Relaxed structures from a DFT study of Zn on Ga's site at the Ga core of the 30° Shockley partial in GaP (F-43m)

They can include metastable forms and reference structures, such as a clean host or a free molecule. Learned potentials proposed many of the starting structures, and made any amorphous part.

The defect in the dipole's cell (Ga287P288Zn, charge +1), relaxed in r2SCAN:
576
Lattice="20.6184 -18.908 0.9328 19.5518 18.908 -0.8187 0 0 15.4207" pbc="T T T"
P 12.017 9.04 -0.343
Ga 27.622 9.825 -0.278
P 16.536 5.892 -0.173
Ga 25.435 6.678 -0.183
P 18.74 9.031 -0.158
P 25.411 9.031 -0.198
Ga 14.262 9.82 -0.225
Ga 20.965 9.814 -0.15
P 14.286 12.184 -0.209
P 21.071 2.738 -0.057
Ga 16.601 3.537 -0.106
Ga 23.282 3.529 -0.075
P 23.223 5.886 -0.137
Ga 18.765 6.673 -0.14
P 20.968 12.173 -0.123
Ga 16.525 12.968 -0.134
Ga 23.188 12.957 -0.147
P 16.596 15.331 -0.058
P 23.211 15.316 -0.08
Ga 18.832 16.128 -0.028
P 12.475 -0.444 0.143
Ga 14.631 0.395 0.057
Ga 21.19 0.381 0.056
Ga 12.496 -2.809 0.278
Ga 25.817 -2.767 0.253
P 28.169 -6.683 0.395
Ga 10.317 -6.059 0.449
P 30.434 -3.47 0.408
Ga 30.413 -5.859 0.483
P 10.348 -3.745 0.455
P 8.072 -6.742 0.567
Ga 5.862 -2.793 0.684
Ga 32.723 -2.728 0.793
P 5.904 -0.416 0.817
Ga 3.755 0.42 0.918
P 39.621 -0.408 1.04
Ga 37.413 0.395 1.085
P 4.059 2.768 1.149
P 32.856 -0.359 1.182
Ga 6.33 3.537 1.216
P 6.386 5.899 1.318
Ga 33.166 3.62 1.437
P 33.203 5.964 1.475
Ga 8.641 6.655 1.501
P 9.213 -0.604 1.615
P 10.988 2.693 1.626
P 30.956 2.891 1.623
Ga 28.748 6.748 1.63
P 28.742 9.087 1.637
Ga 10.898 9.849 1.561
Ga 13.216 3.527 1.735
P 13.164 5.887 1.66
P 26.556 5.907 1.737
Ga 15.403 6.671 1.74
P 15.389 9.031 1.713
Ga 24.298 9.813 1.74
P 17.728 2.743 1.847
Ga 26.6 3.549 1.808
P 19.886 5.885 1.797
Ga 22.107 6.67 1.791
P 22.08 9.028 1.774
Ga 17.623 9.816 1.767
P 17.639 12.178 1.794
P 24.295 12.168 1.763
Ga 19.868 12.965 1.815
P 28.887 -0.401 1.935
P 24.401 2.744 1.859
Ga 19.95 3.528 1.86
P 19.921 15.327 1.89
Ga 22.146 16.126 1.877
P 15.658 -0.401 2.037
P 22.317 -0.41 1.995
Ga 11.306 0.371 1.996
Ga 17.87 0.39 1.999
Ga 24.519 0.386 1.977
P 18.009 -16.145 2.107
Ga 20.236 -15.347 2.079
P 20.233 -3.548 2.115
Ga 15.782 -2.758 2.136
Ga 22.455 -2.768 2.123
P 20.298 -12.986 2.159
Ga 15.87 -12.175 2.217
Ga 22.53 -12.202 2.172
P 15.87 -9.822 2.243
P 22.551 -9.839 2.202
Ga 24.788 -9.061 2.248
Ga 18.093 -9.043 2.202
P 18.068 -6.686 2.188
P 24.779 -6.697 2.225
Ga 20.292 -5.906 2.176
P 13.576 -3.56 2.223
P 26.973 -3.547 2.213
Ga 30.944 0.624 2.231
Ga 13.615 -5.918 2.263
Ga 27.016 -5.912 2.295
Ga 9.19 -2.891 2.306
Ga 29.207 -2.734 2.253
P 29.282 -9.873 2.395
Ga 11.419 -9.066 2.372
P 11.406 -6.719 2.398
P 31.537 -6.677 2.447
Ga 6.957 -5.963 2.509
Ga 33.791 -5.92 2.64
P 6.975 -3.612 2.558
Ga 7.209 0.387 2.627
P 33.842 -3.554 2.72
Ga 36.107 -2.787 2.808
P 2.728 -0.412 2.849
Ga 0.53 0.4 2.896
P 36.332 -0.422 3.003
Ga 34.144 0.367 3.076
P 7.499 2.705 3.132
P 34.253 2.757 3.309
Ga 32.099 6.734 3.422
Ga 9.78 3.439 3.478
P 9.776 5.828 3.461
P 29.861 6.024 3.545
P 12.018 9.034 3.514
Ga 29.883 3.703 3.559
Ga 12.015 6.656 3.563
Ga 14.262 9.816 3.628
Ga 27.628 9.842 3.582
P 14.283 12.182 3.646
P 14.353 2.738 3.706
P 27.731 2.757 3.718
P 16.531 5.883 3.684
P 23.229 5.89 3.719
Ga 18.762 6.669 3.717
Ga 25.441 6.687 3.669
P 18.742 9.03 3.698
P 25.416 9.042 3.659
Ga 20.969 9.816 3.706
P 20.98 12.179 3.733
Ga 16.524 12.961 3.724
Ga 23.204 12.968 3.708
P 21.077 2.741 3.8
Ga 16.591 3.525 3.754
Ga 23.287 3.532 3.78
P 16.582 15.324 3.804
P 23.257 15.332 3.775
Ga 18.819 16.123 3.83
P 19.01 -0.404 3.924
P 25.616 -0.411 3.933
Ga 14.48 0.39 3.935
Ga 21.215 0.386 3.915
Ga 27.807 0.376 3.875
P 21.334 -16.141 3.999
Ga 23.574 -15.345 4.016
Ga 19.117 -2.761 4.033
P 12.235 -0.419 4.04
Ga 16.91 -15.344 4.051
P 16.966 -12.981 4.126
P 23.643 -12.985 4.102
Ga 19.19 -12.194 4.095
P 19.202 -9.833 4.126
Ga 21.431 -9.051 4.126
P 21.413 -6.691 4.111
Ga 16.957 -5.905 4.117
Ga 23.646 -5.915 4.138
P 23.59 -3.555 4.07
P 16.904 -3.548 4.06
Ga 12.442 -2.771 4.138
Ga 25.819 -2.766 4.107
Ga 25.886 -12.206 4.169
P 25.918 -9.839 4.189
Ga 14.763 -9.045 4.182
P 14.741 -6.693 4.174
P 28.174 -6.676 4.247
P 30.442 -3.454 4.248
P 12.548 -9.836 4.266
Ga 28.163 -9.056 4.295
Ga 10.26 -5.897 4.314
Ga 30.417 -5.849 4.337
P 10.223 -3.508 4.326
P 8.061 -6.715 4.427
Ga 5.935 -2.794 4.535
Ga 32.738 -2.753 4.645
P 6.18 -0.426 4.63
Ga 3.931 0.393 4.745
Ga 31.018 0.623 4.731
P 39.588 -0.414 4.914
P 33.068 -0.419 5.025
Ga 37.398 0.397 4.965
P 4.088 2.755 4.996
Ga 6.347 3.526 5.058
P 6.395 5.892 5.162
Ga 33.198 3.623 5.256
P 33.215 5.966 5.324
Ga 8.645 6.654 5.349
P 31.003 2.872 5.427
Ga 10.897 9.85 5.415
P 10.944 2.668 5.506
P 13.152 5.87 5.521
Ga 28.751 6.745 5.49
P 28.744 9.085 5.497
Ga 13.195 3.502 5.601
Ga 26.605 3.548 5.626
P 26.557 5.907 5.59
Ga 15.395 6.662 5.595
Ga 22.107 6.67 5.644
P 15.385 9.024 5.567
P 22.078 9.027 5.631
Ga 17.62 9.812 5.622
Ga 24.296 9.809 5.596
P 17.639 12.174 5.649
P 24.289 12.163 5.626
P 17.731 2.744 5.7
P 24.406 2.744 5.714
Ga 19.951 3.529 5.713
P 19.887 5.886 5.653
Ga 19.869 12.965 5.667
P 19.925 15.328 5.739
Ga 22.151 16.132 5.719
P 15.676 -0.406 5.836
P 29.087 -0.347 5.776
Ga 17.881 0.39 5.824
Ga 24.526 0.387 5.848
Ga 20.232 -15.342 5.936
P 22.322 -0.408 5.867
P 18.005 -16.142 5.961
P 20.296 -12.982 6.014
Ga 22.528 -12.193 6.028
P 18.07 -6.683 6.048
Ga 20.294 -5.904 6.033
P 13.578 -3.565 6.044
P 20.235 -3.546 5.975
Ga 15.783 -2.762 5.976
Ga 22.458 -2.766 5.979
Ga 11.177 0.362 6.045
Ga 15.879 -12.171 6.067
P 15.874 -9.819 6.101
P 22.553 -9.831 6.057
Ga 24.792 -9.052 6.105
Ga 18.096 -9.04 6.059
P 24.789 -6.687 6.079
Ga 13.619 -5.921 6.102
Ga 27.029 -5.898 6.149
P 27.001 -3.528 6.061
Ga 29.24 -2.699 6.103
P 29.283 -9.873 6.247
Ga 11.42 -9.069 6.19
P 11.409 -6.724 6.189
P 31.534 -6.676 6.301
Ga 6.95 -5.972 6.381
Ga 9.158 -2.888 6.376
Ga 33.791 -5.933 6.503
P 6.951 -3.626 6.455
P 33.839 -3.568 6.573
P 2.754 -0.404 6.648
Ga 36.101 -2.787 6.676
Ga 0.548 0.4 6.72
Ga 7.08 0.405 6.682
P 36.312 -0.418 6.892
Ga 34.137 0.426 6.945
P 7.461 2.733 7.01
P 9.155 -0.597 7.061
P 34.26 2.786 7.159
Ga 9.757 3.46 7.347
P 9.767 5.841 7.318
Ga 32.099 6.746 7.263
Ga 29.886 3.626 7.355
P 29.882 5.97 7.389
Ga 12.01 6.661 7.419
P 12.016 9.037 7.369
Ga 27.622 9.826 7.44
P 16.534 5.893 7.54
Ga 25.436 6.678 7.521
P 25.411 9.031 7.514
Ga 14.263 9.814 7.483
P 14.287 12.175 7.503
P 14.375 2.739 7.559
P 27.722 2.777 7.564
Ga 16.599 3.538 7.606
Ga 23.284 3.53 7.631
P 23.224 5.887 7.575
Ga 18.764 6.674 7.572
P 18.739 9.031 7.555
Ga 20.964 9.814 7.561
P 20.968 12.173 7.591
Ga 16.525 12.964 7.577
Ga 23.187 12.958 7.565
P 23.211 15.317 7.635
Ga 27.902 0.427 7.667
P 21.073 2.739 7.655
P 16.593 15.329 7.659
Ga 18.831 16.125 7.684
P 21.339 -16.142 7.849
P 18.978 -0.401 7.785
P 25.7 -0.402 7.772
Ga 14.629 0.395 7.768
Ga 21.194 0.383 7.774
Ga 16.928 -15.337 7.91
Ga 23.58 -15.348 7.861
P 23.645 -12.987 7.95
P 16.89 -3.542 7.917
P 23.603 -3.546 7.921
Ga 19.107 -2.758 7.889
P 12.473 -0.444 7.853
P 16.971 -12.976 7.981
Ga 19.195 -12.19 7.952
Ga 25.891 -12.216 8.018
P 19.207 -9.83 7.981
P 25.918 -9.846 8.042
Ga 14.755 -9.04 8.036
Ga 21.436 -9.048 7.983
P 14.727 -6.685 8.032
P 21.421 -6.687 7.966
Ga 16.948 -5.9 7.973
Ga 23.653 -5.909 7.991
Ga 12.495 -2.809 7.989
Ga 25.835 -2.764 7.952
P 12.531 -9.812 8.118
P 28.17 -6.682 8.103
P 30.426 -3.468 8.108
Ga 28.162 -9.062 8.151
Ga 10.316 -6.058 8.161
Ga 30.413 -5.863 8.198
P 10.347 -3.744 8.167
P 8.071 -6.742 8.283
Ga 5.862 -2.792 8.397
Ga 32.717 -2.806 8.509
P 5.904 -0.416 8.531
Ga 3.754 0.42 8.635
P 32.971 -0.419 8.826
P 39.623 -0.411 8.77
Ga 37.418 0.394 8.832
P 4.058 2.767 8.862
Ga 6.329 3.537 8.928
P 6.385 5.898 9.029
Ga 33.222 3.637 9.11
Ga 30.988 0.622 9.229
P 33.211 5.974 9.171
Ga 8.64 6.654 9.212
P 9.213 -0.604 9.325
P 10.987 2.693 9.336
P 30.995 2.909 9.307
Ga 28.762 6.724 9.332
P 28.749 9.068 9.349
Ga 10.895 9.853 9.272
Ga 13.215 3.528 9.446
P 13.163 5.888 9.372
P 26.56 5.908 9.444
P 15.385 9.037 9.428
Ga 24.297 9.812 9.449
Ga 26.599 3.555 9.487
P 19.884 5.887 9.508
Ga 15.401 6.676 9.452
Ga 22.105 6.672 9.5
P 22.079 9.029 9.485
Ga 17.619 9.819 9.479
P 17.634 12.18 9.509
P 24.294 12.168 9.475
Ga 19.863 12.966 9.527
P 17.726 2.744 9.557
P 24.407 2.743 9.564
Ga 19.948 3.53 9.569
P 19.915 15.327 9.605
Ga 22.141 16.126 9.59
P 15.655 -0.401 9.748
P 22.345 -0.406 9.704
P 28.994 -0.404 9.69
Ga 11.305 0.371 9.706
Ga 17.866 0.39 9.709
Ga 24.559 0.386 9.68
P 18.012 -16.143 9.821
Ga 20.24 -15.346 9.793
P 20.241 -3.544 9.823
Ga 15.781 -2.759 9.846
Ga 22.466 -2.765 9.83
P 20.299 -12.984 9.87
Ga 15.882 -12.17 9.921
Ga 22.532 -12.2 9.883
P 22.553 -9.837 9.913
Ga 18.097 -9.04 9.911
P 18.072 -6.683 9.898
P 24.783 -6.693 9.934
Ga 20.297 -5.903 9.885
P 13.575 -3.562 9.933
P 26.981 -3.539 9.914
P 15.873 -9.819 9.95
Ga 24.79 -9.058 9.958
Ga 13.615 -5.92 9.972
Ga 27.022 -5.91 10.007
Ga 9.19 -2.891 10.017
Ga 29.234 -2.783 10.001
P 29.28 -9.874 10.106
Ga 11.421 -9.07 10.079
P 11.406 -6.723 10.108
P 31.534 -6.677 10.16
Ga 6.956 -5.962 10.222
Ga 33.79 -5.905 10.346
P 6.975 -3.611 10.271
Ga 7.212 0.388 10.339
P 33.817 -3.561 10.439
Ga 36.06 -2.801 10.514
P 2.726 -0.412 10.567
Ga 0.528 0.398 10.621
P 36.255 -0.418 10.724
Ga 34.079 0.449 10.822
P 7.5 2.705 10.843
P 34.252 2.806 11.022
Ga 32.108 6.726 11.127
Ga 9.78 3.441 11.189
P 9.776 5.83 11.171
P 12.016 9.039 11.225
Ga 29.852 3.647 11.261
P 29.879 5.978 11.25
Ga 12.014 6.661 11.274
Ga 14.256 9.832 11.342
Ga 27.631 9.836 11.288
P 14.353 2.739 11.416
P 27.701 2.777 11.429
P 16.529 5.886 11.395
P 23.228 5.89 11.426
Ga 18.76 6.671 11.427
Ga 25.44 6.686 11.376
P 18.74 9.031 11.409
P 25.417 9.041 11.367
Ga 20.966 9.817 11.416
P 14.271 12.198 11.364
P 20.978 12.179 11.443
Ga 16.511 12.973 11.434
Ga 23.202 12.967 11.418
P 21.077 2.741 11.505
Ga 16.589 3.527 11.464
Ga 23.285 3.534 11.484
P 16.56 15.336 11.514
P 23.256 15.332 11.486
Ga 18.799 16.123 11.54
P 19.01 -0.405 11.628
P 25.668 -0.411 11.639
Ga 14.478 0.39 11.645
Ga 21.215 0.385 11.614
Ga 27.851 0.433 11.595
P 21.332 -16.143 11.715
Ga 23.572 -15.346 11.729
Ga 19.119 -2.761 11.741
Ga 16.929 -15.33 11.766
P 16.968 -12.971 11.838
P 23.64 -12.987 11.814
Ga 19.194 -12.189 11.806
P 19.204 -9.828 11.836
Ga 21.434 -9.048 11.837
P 21.417 -6.687 11.821
Ga 16.957 -5.906 11.827
Ga 23.65 -5.912 11.848
P 16.905 -3.549 11.769
P 23.598 -3.549 11.78
Ga 12.442 -2.772 11.848
Ga 25.833 -2.774 11.818
P 12.234 -0.42 11.75
Ga 25.883 -12.21 11.88
P 25.912 -9.845 11.899
Ga 14.763 -9.049 11.891
P 14.74 -6.696 11.884
P 12.547 -9.844 11.973
Ga 28.155 -9.063 12.007
P 28.164 -6.69 11.959
Ga 10.261 -5.9 12.024
Ga 30.398 -5.847 12.048
P 10.223 -3.51 12.036
P 30.425 -3.477 11.959
P 8.063 -6.72 12.135
Ga 5.934 -2.793 12.245
P 6.183 -0.426 12.341
Zn 32.687 -2.779 12.356
Ga 3.936 0.392 12.456
P 39.554 -0.412 12.624
P 32.944 -0.412 12.708
Ga 37.35 0.394 12.685
P 4.09 2.755 12.707
Ga 6.348 3.526 12.768
P 6.395 5.892 12.873
Ga 33.212 3.64 12.991
P 33.209 5.977 13.044
Ga 8.646 6.656 13.06
Ga 10.897 9.861 13.125
Ga 30.989 0.646 13.164
P 10.946 2.669 13.216
P 30.979 2.934 13.188
P 13.152 5.872 13.231
Ga 28.755 6.73 13.197
P 28.746 9.072 13.199
Ga 13.196 3.504 13.311
P 26.554 5.912 13.299
Ga 15.394 6.667 13.305
P 15.382 9.03 13.278
P 22.078 9.026 13.34
Ga 17.618 9.816 13.331
Ga 24.296 9.808 13.305
P 24.289 12.162 13.334
P 17.732 2.743 13.408
P 24.394 2.743 13.419
Ga 19.952 3.529 13.421
Ga 26.585 3.56 13.362
P 19.887 5.885 13.361
Ga 22.107 6.669 13.354
P 17.635 12.179 13.356
Ga 19.865 12.966 13.376
P 19.919 15.329 13.444
Ga 22.146 16.131 13.426
P 15.676 -0.407 13.544
Ga 17.881 0.389 13.529
Ga 24.518 0.385 13.542
Ga 20.226 -15.344 13.65
P 22.316 -0.41 13.561
P 28.985 -0.394 13.56
P 17.995 -16.145 13.68
P 20.292 -12.983 13.727
Ga 22.525 -12.195 13.74
Ga 20.293 -5.906 13.743
P 20.235 -3.547 13.683
Ga 15.783 -2.764 13.685
Ga 22.457 -2.768 13.688
Ga 15.879 -12.169 13.784
P 15.872 -9.818 13.813
P 22.55 -9.834 13.769
Ga 24.788 -9.057 13.816
Ga 18.095 -9.04 13.77
P 18.069 -6.684 13.758
P 24.782 -6.692 13.792
Ga 13.619 -5.924 13.812
P 13.578 -3.567 13.754
P 26.982 -3.537 13.786
Ga 29.238 -2.774 13.82
Ga 11.178 0.363 13.756
Ga 11.421 -9.075 13.901
P 11.409 -6.729 13.898
Ga 27.022 -5.909 13.861
P 29.283 -9.872 13.957
P 31.535 -6.669 14.009
Ga 6.95 -5.973 14.087
Ga 9.159 -2.888 14.085
Ga 33.784 -5.882 14.223
P 6.951 -3.627 14.163
P 33.819 -3.529 14.292
Ga 36.059 -2.791 14.394
P 2.752 -0.404 14.352
Ga 0.544 0.399 14.418
Ga 7.083 0.406 14.391
P 36.225 -0.409 14.598
Ga 34.026 0.445 14.696
P 7.463 2.733 14.72
P 9.157 -0.598 14.771
P 34.239 2.8 14.899
P 9.768 5.842 15.029
Ga 32.092 6.745 14.995
Ga 9.758 3.461 15.058
P 29.867 5.984 15.112
Ga 12.011 6.663 15.129
Ga 29.851 3.646 15.157
P 14.376 2.738 15.269
P 27.693 2.776 15.283
Ga 27.81 0.424 15.439
P 18.975 -0.402 15.49
P 25.629 -0.409 15.48
P 21.338 -16.144 15.557
Ga 16.913 -15.335 15.627
Ga 23.58 -15.348 15.57
P 23.589 -3.553 15.636
P 16.888 -3.543 15.627
Ga 19.106 -2.759 15.598
P 16.965 -12.976 15.697
P 23.644 -12.988 15.66
Ga 19.19 -12.192 15.664
Ga 25.89 -12.217 15.728
P 19.204 -9.832 15.692
Ga 21.432 -9.051 15.694
Ga 14.752 -9.041 15.75
P 14.726 -6.686 15.743
P 21.415 -6.691 15.677
Ga 16.946 -5.901 15.684
Ga 23.646 -5.914 15.704
P 12.528 -9.813 15.833
P 25.917 -9.847 15.753
Ga 28.161 -9.062 15.86
